DFT results

Formula & Space group & Case & Theory & Remark & Bulk modulus B$_{0}$ [GPa] & experimental value \\
\hline
AuAg & #141 & started as Fddd & DFT (r2SCAN) & - & 128 & - \\
Lu2NO & Imma & - & SevenNet-l3i5 (machine-learned potential) & - & 176 & - \\
V$_{2}$Ni$_{3}$Pd$_{3}$ & #69 & on the lattice of V2Pd3Au3 & DFT (r2SCAN) & doubtful & 46 & - \\
FrCs$_{2}$Ag$_{3}$Sb$_{2}$ & #166 & - & DFT (PBEsol) & - & 18 & - \\
C$_{16}$H$_{22}$S$_{8}$ & #2 & - & rVV10 & - & 12 & - \\
MgGeO$_{3}$ & #146 & R3 order with 88% unlike pairs & SevenNet-0 (machine-learned potential) & - & 169 & MgGeO3 (ilmenite, R-3): bulk modulus 187 GPa (cubic-anvil XRD) \\
SnAl$_{2}$C & #166 & - & DFT (PBEsol) & - & 104 & - \\
ordered Mo$_{2}$Si$_{0.5}$Ge$_{0.5}$ & #26 & - & DFT (PBEsol) & - & 228 & - \\
Au$_{2}$CdSiSe$_{3}$Te & #8 & at 0.5 GPa & SevenNet-l3i5 (machine-learned potential) & - & 22 & - \\
Sr$_{3}$Fe$_{2}$O$_{4}$Br$_{2}$ & #139 & on the lattice of Sr3Fe2O4Cl2 & DFT (r2SCAN) & - & 93 & - \\
Fe$_{2}$IrAl$_{3}$ & #123 & - & PET-OMat-S (machine-learned potential) & - & 185 & - \\
Rb2NaFeBr6 & Fm-3m & - & PET-OMat-S (machine-learned potential) & not the ground state & 17 & - \\